We ran DFT-HSE06 on In2Al4P3As3 (P3m1, #156) (+2% biaxial strain in the (0001) plane, other dimensions held) and found that its calculated bandgap is 1.55 eV.
We ran HISS on ZrHfCN (I-4m2, #119) and found that its calculated bandgap is 0.00 eV.
We ran DFT-PBEsol on FeCoNi2 (P4/mmm, #123) (-2% biaxial strain in the (001) plane) and found that its N(E) within ~0.2 eV of E_F is 0.718 states/eV per atom, its average Fermi velocity is 3.419 10⁵ m/s, its spin polarization P close to the Fermi level is -42.46 %, its largest single-site spin moment (m_max) is 2.663 μB, its total energy per atom referenced to zero strain is 9.413 meV atom⁻¹ and its ⟨σ_∥⟩ (tension positive) is -7.701 GPa.
We ran DFT (LDA) on Nb4AlC2As (P-6m2, #187) and found that its calculated bandgap is 0.00 eV.
We ran DFT-HSE06 on YRhC2 (C2, #5) and found that its N(E) within ~0.4 eV of E_F is 0.127 states/eV per atom.
In the lab, BAs (F-43m) shows a band gap of 1.82 eV (zincblende). We ran GFN1-xTB (tight binding) on cubic BAs (F-43m, #216) and found that its calculated bandgap is 1.25 eV.
We ran DFT-r2SCAN on Sc4InGaN6 (C2/m) and found that its density is 5.497 g/cm³, its average nearest-neighbor distance is 2.197 Å, its lattice parameter along the a axis is 5.509 Å, its lattice parameter b is 9.466 Å, its lattice constant c is 5.505 Å and its β (conventional cell) is 109.3 degrees.
We ran DFT-HSE06 on Cs2AcLaTeS3 (Pm) and found that its calculated bandgap is 2.71 eV.
We ran DFT-HSE06 on ordered LiIn0.5Ga0.5Se2 (I-4, #82) (at 8 GPa) and found that its calculated bandgap is 3.32 eV.
When LuSb2O4Cl (P4/mmm, #123) (+0.8% biaxial strain in the (100) plane) is calculated with DFT (LDA), the calculated smallest direct gap is 1.457 eV.
We ran HSE06+D3(BJ) on PN2Cl5 (P1, #1) and found that its calculated bandgap is 4.33 eV.
When Na2AgAs (Cmcm, #63) is calculated with DFT-r2SCAN, the density is 4.179 g/cm³, the average nearest-neighbor distance is 2.781 Å, the lattice parameter along the a axis is 8.773 Å, the lattice parameter b is 7.389 Å, the lattice constant c is 5.609 Å and the average distance from the As site to its 2 nearest neighbors is 2.539 Å.